bare C54-TiSi2(001) vs. a-SiO2 (4.1 OH/nm²), initial uptake of MoOF4 with no inhibitor, at 10 Pa precursor
functional: transition-state theory on rev-vdW-DF2//r2SCAN+rVV10 (no better than guessing on published processes)
remark: this method missed its lab check on sticking probabilities; first steps on ideal surfaces, not a film's selectivity; one patch of a glass that a learned potential made; the slab has a lower form; this approach missed its lab check on selectivity; uptake on TiSi2(001) may be too high
log10 of the uptake rate on TiSi2(001) over that on SiO2 at 250 °C: 0.7
log10 of the uptake rate on TiSi2(001) over that on SiO2 at 400 °C: 1.5
log10 of the uptake rate on TiSi2(001) over that on SiO2 at 550 °C: 2.1